Calculated properties

compound & case & method & mean distance to the nearest neighbour [Å] & height between the outermost atoms [Å] & distance from a replaced site to the nearest atom of the rest of the film [Å] \\
\hline
CdMgS2 & (010)-oriented film, around 13 angstroms thick, outermost magnesium swapped out for tin & DFT-PBEsol & 2.588 & 11.06 & 2.715 \\